r2SCAN gives N_O + H near the interface of amorphous HfO2 on amorphous InGaZn4O7 (depth in a-InGaZn4O7 = 6.7 Å, relative to interface 1) (remark: one site in one model; the glass itself may hold the carrier; the passivant doesn't stay bonded at the defect; includes a wider rearrangement of the stack; its depth differs with its charge; the same calculation in HSE06 missed its lab check) a defect level (+4/+3) above E_V of a-InGaZn4O7 of 0.31 eV and a defect level (+3/0) above E_V of a-InGaZn4O7 of 0.52 eV.

HSE06 predicts that oxygen-vacancy–nitrogen complex near the interface of an amorphous Al2O3 film on amorphous InGaZn4O7 (depth in a-InGaZn4O7 = 2.2 Å, relative to interface 1) (remark: one site in one model; a metastable level; the glass itself may hold the carrier; includes a wider rearrangement of the stack; this method missed its lab check) has a defect level (+2/+1) above E_V of a-InGaZn4O7 of 2.05 eV.